Simulation summary

[DFT-PBEsol] monoclinic Na5HCl3F (space group Cm): ΔH_mix relative to Na5HF4 (C2/m) and Na5HCl4 (C2/m) = 30.95 meV atom⁻¹
[DFT-PBEsol] monoclinic Na5HCl2F2 (space group C2/m) (remark: doubtful: the cell and its end members may not have kept one structure): ΔH_mix relative to Na5HF4 (C2/m) and Na5HCl4 (C2/m) = 47.34 meV atom⁻¹